First-principles data

- CdLiP (space group P6_3mc, #186): GGA-PBEsol mean electron mass 0.05 electron masses
- CuAg5 (space group P4/mmm, #123): r²SCAN density of states within about 0.2 eV of the Fermi level 0.264 states/eV per atom, Drude plasma energy (mean over directions) 8.799 eV, Drude plasma energy (in the basal plane) 8.860 eV, Drude plasma energy (along c) 8.676 eV, resistivity times mean free path, ρλ (mean over directions) 8.823 10⁻¹⁶ Ω m², resistivity times mean free path, ρλ (in the basal plane) 8.576 10⁻¹⁶ Ω m²
- TiHfN2O (space group I4mm, #107), (110)-plane biaxial strain: +1.6%, cell clamped out of plane: GGA-PBEsol lowest optical phonon at the zone centre (negative if imaginary) 172.1 cm⁻¹
- PdKO6Br (space group P312, #149): GGA-PBEsol bulk modulus 60 GPa
- InB3P3As (space group P3m1, #156): r²SCAN lowest optical phonon at the zone centre (negative if imaginary) 36.99 cm⁻¹
- SnInAuCu3 (space group P3m1, #156): N12 volume 16.1 Å³ per atom
- PtNi3Co2Sc6 (space group I4mm, #107): HISS calculated band gap 0.00 eV
- La2CaNi2 (space group Cmmm): r2SCAN+rVV10 volume 26.2 Å³ per atom
- BaSeBr (space group Immm, #71), with the lattice vectors of BaSeI: GGA-PBEsol (remark: without LO-TO splitting) top optical phonon 281 cm⁻¹
- Zn2SiGePAs3 (space group P1): HSE calculated band gap 1.61 eV
- Al6Zn4AgMg (space group C2/m, #12): PET-OMAD-S (machine-learned potential) energy of formation 0.02 eV per atom
- Cu2VZrGe4 (space group P4mm, #99): GGA-PBEsol density of states within about 0.2 eV of the Fermi level 0.288 states/eV per atom, shear modulus (Hill average) 85.15 GPa, Young's modulus (Hill average) 211.8 GPa, elastic constant C11 233.3 GPa, elastic constant C12 98.09 GPa, elastic constant C13 92.89 GPa
- CdCa2As2 (space group Cmc2_1, #36): rev-vdW-DF2 energy of formation -0.94 eV per atom
- NiCrBaAs2 (space group I-4m2, #119), at 12 GPa: r²SCAN change in volume -12.73 %
- zirconium orthogermanate (space group Cmmm, #65), +0.75% equibiaxial strain in (001): HSE longest distance from O to its first shell of neighbours 2.134 Å, strain normal to the (001) plane -0.479 %
- Zn2CdZr (space group F-43m, #216): LDA density of states within about 0.2 eV of the Fermi level 0.365 states/eV per atom, mean Fermi velocity 4.893 10⁵ m/s
- Na3Ag2AuF6 (space group C2/m): r2SCANh calculated smallest direct gap 3.211 eV
- Zn3HgCd2S6 (space group P3m1, #156): ωB97X calculated band gap 6.45 eV
- CdPd2Pt2 (space group Immm, #71): r2SCAN+D3(BJ) density of states within about 0.2 eV of the Fermi level 0.979 states/eV per atom
- CdBeZn2S4 (space group P3m1), +4.5% shear strain between [1-100] and [0001]: MACE-MPA-0 (machine-learned potential) energy relative to the unstrained cell 2.952 meV/atom, shear stress 1.025 GPa
- Sr4S3O (space group C2/m, #12): GGA-PBEsol (remark: without LO-TO splitting) top optical phonon 303 cm⁻¹
- CdGaCsBr6 (space group P312, #149): r²SCAN volume 37.8 Å³ per atom
- ZnPd3 (space group Pm-3m, #221): HSE volume 14.6 Å³ per atom
- ZrHfCO (space group P4/mmm, #123): GGA-PBEsol energy of formation -1.77 eV per atom